Simulation summary

r²SCAN predicts that the (11-20) NaLuSe$_{2}$ surface (R-3m) (8.0 Å thick film) has an electron affinity χ of 2.59 eV.

PBEsol gives P substituting for N (site 1 of 6) in Hf$_{3}$Zr$_{2}$TaN$_{6}$ (P3m1) (doped with 4.17% phosphorus) a DOS within ~0.4 eV of E$_{F}$ of 0.291 states/eV per atom.

LDA gives Cd substituting for Mg in Mg$_{6}$Si$_{2}$N (Fm-3m) (1 in every 48 substituted) a DOS within ~0.4 eV of E$_{F}$ of 0.346 states/eV per atom.

r²SCAN gives a neutral Bi vacancy defect (site 2 of 3) in La$_{4}$Zn$_{3}$Bi$_{8}$ (Fmm2) (30-atom cell, μ$_{i}$ = μ$_{i}$(pure element)) (remark: doubtful) a formation enthalpy of 1.45 eV.

vdW-DF2 predicts that the neutral Pd self-interstitial in Ba$_{6}$PdAu$_{2}$Ag (R3) (30-atom cell, μ$_{i}$ = μ$_{i}$(pure element)) (remark: doubtful: it includes the strain energy of another functional's geometry) has a formation enthalpy of -1.35 eV.

SevenNet-l3i5+D3(BJ) (machine-learned potential) predicts that CdMg$_{4}$ZnTe$_{6}$ (Cm) has a G$_{VRH}$ of 11.56 GPa, a polycrystalline Young's modulus (Hill) of 31.65 GPa, a frequency of the highest optical mode at Γ in the computed cell of 256.0 cm⁻¹, a ΔE$_{mix}$ vs. Cm CdZn$_{5}$Te$_{6}$ and Cm CdMg$_{5}$Te$_{6}$ of 6.079 meV atom⁻¹, a polycrystalline Poisson's ratio ν (Hill average) of 0.369 and a polycrystalline longitudinal sound velocity of 3.546 km s⁻¹.

r²SCAN+rVV10 gives Ni substituting for Cu (9-fold site) in KCu$_{3}$Se$_{2}$ (C2/m) (1 in every 18 substituted) a ΔE$_{sub}$ of 0.47 eV.

r²SCAN gives a neutral vanadium vacancy defect in TiV$_{2}$Si$_{6}$ (C222) (simulation box of 36 atoms) a mean outward displacement of first-shell atoms from the defect site of -0.021 Å and a largest displacement magnitude among host-lattice atoms of 0.100 Å.

PBEsol predicts that the (100) surface of Cs2VF4 (I4/mmm) (4.2 Å film) (remark: not the ground state) has an electron work function of 1.16 eV.

r²SCAN+D3(BJ)-ATM gives Pt substituting for Na in NaAg2BiBr6 (R3) (1 in 4) (remark: doubtful) a ΔE$_{sub}$ of 5.13 eV.

HISS predicts that the (010) Ca$_{6}$S$_{5}$ surface (C2/m) (11.9 Å thick film) has an ionization energy of 3.47 eV.

r²SCAN+SOC gives a neutral La vacancy defect in LaRhSn$_{3}$ (I4mm) (25-atom cell, μ$_{i}$ = μ$_{i}$(pure element)) (remark: doubtful: it includes the strain energy of another functional's geometry) a formation enthalpy of 3.50 eV.

SevenNet-l3i5 (machine-learned potential) gives Y$_{2}$NiZn (Fm-3m) a G$_{VRH}$ of 18.03 GPa, a polycrystalline Young's modulus (Hill) of 49.42 GPa, an elastic stiffness constant C$_{11}$ of 92.07 GPa, an elastic stiffness constant C$_{12}$ of 49.37 GPa, an elastic stiffness constant C$_{44}$ of 16.10 GPa and a polycrystalline Poisson's ratio ν (Hill average) of 0.370.

HSE06 gives Al substituting for B in Sc2Rh4Pt2B (I4/mmm) (1 in 4) a ΔE$_{sub}$ of 2.17 eV.

HSE12s predicts that the (0001) RhZn$_{2}$Ga surface (P6$_{3}$/mmc) (15.8 Å thick film) (remark: doubtful: it includes the strain energy of another functional's geometry) has an E$_{surf}$ of 1.15 J/m².

HSE06 gives a neutral In vacancy defect (next to 1 In and 3 Se) in In$_{2}$SeS (P-3m1) (simulation box of 32 atoms) a theoretical largest spacing between adjacent energy levels near the Fermi level of 0.404 eV, a theoretical electronic gap between occupied and empty levels of 0.000 eV, a total spin magnetic moment of the cell of 1 Bohr magnetons and a maximum spin magnetic moment on a single atom of 0.207 Bohr magnetons.

rVV10 gives a freestanding sheet of WMoSe$_{2}$Te$_{2}$ (Cm) (2-layer-thick film) a theoretical minimum direct energy gap of 0.970 eV.

r²SCAN predicts that a neutral N interstitial in ScZr6N8 (Fm-3m) (30-atom cell) has a largest displacement magnitude among host-lattice atoms of 1.086 Å.

PBEsol+D3(BJ) predicts that Na$_{3}$GaH$_{6}$ (Fm-3m) has an average volume per atom of 11.1 A^3/atom.

BEEF-vdW gives O substituting for N (next to 2 Ta, 3 Ti and 1 Zr) in ZrTi$_{2}$TaN$_{4}$ (P2/m) (1 in every 16 substituted) (remark: doubtful: it includes the strain energy of another functional's geometry) a ΔE$_{sub}$ of -1.70 eV.

PBEsol gives Br substituting for O (site 3 of 9) in Cu3Mo2O9 (P-1) (1 in 18) (remark: doubtful: the cells may be in different spin or electronic states, so their differences needn't come from the stated change) a DOS within ~0.4 eV of E$_{F}$ of 0.268 states/eV per atom, a near-E$_{F}$ spin polarization of -21.56 %, a total spin magnetic moment of the cell of 3 Bohr magnetons and a maximum spin magnetic moment on a single atom of 0.457 Bohr magnetons.

HSE06 gives Zn$_{4}$S$_{3}$Te (I-42m) an average volume per atom of 22.0 A^3/atom.

HSE06 gives the (110) CsLiSeO$_{4}$ surface (F-43m) (5.8 Å thick film) a nearest-neighbor distance averaged over all atoms of 1.865 Å, a z$_{max}$ − z$_{min}$ of the slab's atomic positions of 4.058 Å and a minimum atomic pair distance r$_{min}$ of 1.631 Å.

TM predicts that U$_{3}$O$_{8}$ (P-31m) has a maximum spin magnetic moment on a single atom of 1.095 Bohr magnetons.

HSE06 gives a (001)-oriented film of Fe$_{4}$Co$_{3}$ (roughly 10 Å in thickness, a {100} face of the cubic parent, outermost iron substituted with ruthenium) a magnetic moment of 2.41 μ_B/atom.

r²SCAN gives the neutral O self-interstitial in Hf$_{3}$GeO$_{8}$ (P2/m) (simulation box of 24 atoms) a largest displacement magnitude among host-lattice atoms of 0.638 Å.

BEEF-vdW gives neutral antisite Al on the Ag sublattice in Ni$_{3}$AgAl$_{4}$ (P4/mmm) (simulation box of 32 atoms) a DOS within ~0.4 eV of E$_{F}$ of 0.318 states/eV per atom.

MACE-MPA-0 (machine-learned potential) gives a neutral Sc vacancy defect in LaScNi$_{2}$Ga$_{2}$ (P-3m1) (24-atom cell, μ$_{i}$ = μ$_{i}$(pure element)) a formation enthalpy of 2.55 eV.

HSE06 predicts that NiF$_{3}$ (R-3) has a maximum spin magnetic moment on a single atom of 1.555 Bohr magnetons.

PBE0 gives BaGa2Te4 (Cccm) a theoretical bandgap of 1.93 eV.

r²SCAN gives neutral antisite Cu on the Au sublattice in AuCuSn$_{3}$ (P-1) (simulation box of 30 atoms) a DOS within ~0.4 eV of E$_{F}$ of 0.407 states/eV per atom.

PET-OMat-S+D3(BJ) (machine-learned potential) gives a freestanding sheet of Sn$_{2}$PtS$_{6}$ (R-3) (1L nanosheet) a cleaving energy of 0.37 J/m².